First-principles data

r²SCAN predicts that diffusion of the pair of substitutional Ge and a vacancy on Al sites along the Σ5 (310)[001] symmetric tilt grain boundary in L12 Al3Sc (remark: not checked against measurements) has a defect segregation energy, E_seg, from the Al3Sc bulk to the boundary (negative for attraction) of -1.65 eV.
PBEsol predicts that diffusion of the pair of substitutional Ru and a vacancy on Al sites along the coincidence interface of Al3Sc(111) with O-terminated α-quartz SiO2(0001) (periodic interface cell with 3:4 surface cells, 30° between the lattices, SiO2 strain 1.7% × 1.7%) (remark: the same calculation in r2SCAN missed its lab check; an idealized interface; a lower structure may exist) has a defect segregation energy, E_seg, from the Al3Sc bulk to the boundary (negative for attraction) of -2.03 eV.
rev-vdW-DF2 gives diffusion of the pair of substitutional S and a vacancy on Al sites along the coincidence interface of Al3Sc(111) with two sheets of graphene (commensurate 3:16 surface cells, θ = 30°, ε(graphene) = 1.8%, 1.8%) (remark: the same calculation in r2SCAN missed its lab check; an idealized interface) a defect segregation energy, E_seg, from the Al3Sc bulk to the boundary (negative for attraction) of -1.72 eV.